O vacancy with 2 N in place of 2 O beside it near the interface of SiO2 on the polar faces of GaN, GaN(0001)/a-SiO2, Ga face, interface 1, distance 0.7 Å into a-SiO2 | HSE06 hybrid DFT (remark: one site in one model; the defect moves or rebonds away from this site; includes a wider rearrangement of the stack; this method missed its lab check) | thermodynamic charge-state transition energy (+1/0) from the valence band top of GaN: 1.16 eV
Ga vacancy near the pseudomorphic Al0.25Ga0.75N/GaN(0001) interface, 6.1 Å inside Al0.25Ga0.75N, measured from interface 2 with the N-polar (000-1) face of GaN, bonded to 4 N | TASK (remark: one site in one model; a metastable level in HSE06; the defect moves or rebonds away from this site; includes a wider rearrangement of the stack; not converged with the cell's size; the same calculation in HSE06 missed its lab check) | thermodynamic charge-state transition energy (+3/+2) from the valence band top of GaN: 0.42 eV